Calculated properties

| Formula | System | Method | Remark | ¹⁷O QCC (C_Q) [MHz] |
|---|---|---|---|---|
| InGaZnO₄ in a low-density amorphous state at 5.53 g/cm³ | O atom (bonded to 3 In; 3.35 Å from the defect) at interstitial H (charge -1; as H on metal; nearest metals Zn at 1.6 Å, In at 2.0 Å, Zn at 3.2 Å, Zn at 3.3 Å and In at 3.7 Å) | HSE06 on r2SCAN geometries | such values missed their lab check; a learned potential made the glass; usually not the lowest form at this charge | 3.69 |